First-principles data

rVV10 predicts that BP (P63/mmc) has an elastic constant C44 of 6.60 GPa and a Poisson's ratio (Hill average) of 0.227. Measurements on BP (F-43m) find a Poisson's ratio of 0.19.
PET-MAD-S 1.6 (machine-learned potential) gives MgAl (P4/mmm) an elastic constant C44 of 34.67 GPa, a Poisson's ratio (Hill average) of 0.232, a longitudinal speed of sound in a polycrystal of 6.778 km/s, a transverse speed of sound in a polycrystal of 4.005 km/s and an elastic Debye temperature of 497.1 K.